{"formula": "Zn2GaMg", "sg": "Pmma", "case": "+2% uniaxial strain along [001]", "xc": "HSE12s+SOC", "electronic DOS in a window of about ±0.2 eV centered on the Fermi energy [states/eV per atom]": 0.276}
{"formula": "UCoGa", "sg": "P-62m", "xc": "DFT (LDA)", "electronic DOS in a window of about ±0.2 eV centered on the Fermi energy [states/eV per atom]": 1.478, "spin polarisation in the vicinity of the Fermi level [%]": 47.53, "largest atomic spin magnetic moment [Bohr magnetons]": 0.896}
{"formula": "Nb5Mo3", "sg": "P4/mmm, #123", "case": "at 20 GPa", "xc": "SCAN", "remark": "doubtful: the k-mesh, or the interpolation on it, may be too coarse", "electronic DOS in a window of about ±0.2 eV centered on the Fermi energy [states/eV per atom]": 0.674}
{"formula": "V2CrN", "sg": "P63/mmc", "case": "on the lattice of Ti2CrN", "xc": "DFT-PBEsol", "electronic DOS in a window of about ±0.2 eV centered on the Fermi energy [states/eV per atom]": 0.983, "spin polarisation in the vicinity of the Fermi level [%]": -12.96, "largest atomic spin magnetic moment [Bohr magnetons]": 1.894}
{"formula": "MnFeSi4", "sg": "P4/mmm", "xc": "DFT-PBEsol", "remark": "doubtful", "electronic DOS in a window of about ±0.2 eV centered on the Fermi energy [states/eV per atom]": 0.587, "largest atomic spin magnetic moment [Bohr magnetons]": 0.278}
{"formula": "IrCu2Ni", "sg": "I4/mmm, #139", "xc": "DFT-PBEsol", "electronic DOS in a window of about ±0.2 eV centered on the Fermi energy [states/eV per atom]": 1.558, "mean Fermi speed [10⁵ m/s]": 1.831, "spin polarisation in the vicinity of the Fermi level [%]": -33.99, "largest atomic spin magnetic moment [Bohr magnetons]": 0.376}
{"formula": "WIr2Co", "sg": "Amm2, #38", "xc": "BEEF-vdW", "electronic DOS in a window of about ±0.2 eV centered on the Fermi energy [states/eV per atom]": 0.631, "spin polarisation in the vicinity of the Fermi level [%]": 5.03, "largest atomic spin magnetic moment [Bohr magnetons]": 0.882}
{"formula": "PuSe2", "sg": "P4/nmm, #129", "case": "+0.5% biaxial strain in the (001) plane", "xc": "DFT-r2SCAN", "electronic DOS in a window of about ±0.2 eV centered on the Fermi energy [states/eV per atom]": 0.641, "spin polarisation in the vicinity of the Fermi level [%]": 76.21, "largest atomic spin magnetic moment [Bohr magnetons]": 5.013, "elastic strain energy [meV atom⁻¹]": 0.457, "mean biaxial stress (tension positive) [GPa]": 0.799}
{"formula": "GaSe", "sg": "Fm-3m, #225", "xc": "r2SCAN+D3(BJ)", "electronic DOS in a window of about ±0.2 eV centered on the Fermi energy [states/eV per atom]": 0.400, "mean Fermi speed [10⁵ m/s]": 9.930, "structural energy difference relative to the I4/mmm form [meV atom⁻¹]": 37.76}
{"formula": "TiSn3Se8", "case": "sheet", "xc": "DFT-PBEsol", "electronic DOS in a window of about ±0.2 eV centered on the Fermi energy [states/eV per atom]": 0.165}
{"formula": "ordered PdGe0.5Si0.5", "sg": "P21, #4", "xc": "DFT-HSE06", "electronic DOS in a window of about ±0.2 eV centered on the Fermi energy [states/eV per atom]": 0.199}
{"formula": "LaLu5IrSe2", "sg": "Amm2, #38", "xc": "DFT-PBEsol", "electronic DOS in a window of about ±0.2 eV centered on the Fermi energy [states/eV per atom]": 0.717}